{"formula": "AlN", "case": "nearest-neighbor V_Al–Zr_Al pair, charge 0, spin 1, about Cs symmetry, nucleus: Al with 4 N at 1.87 to 1.89 Å, 1.87 Å from the atom with the most spin, mean of 2 alike, the lower in isotropic coupling's size of 2 such", "xc": "HSE06 hybrid DFT", "remark": "the isotropic part lacks core polarization", "principal ²⁷Al hyperfine coupling of smallest magnitude [MHz]": -13.5, "intermediate-magnitude principal component of A(²⁷Al) [MHz]": -15.3, "largest-magnitude principal component of A(²⁷Al) [MHz]": -15.4}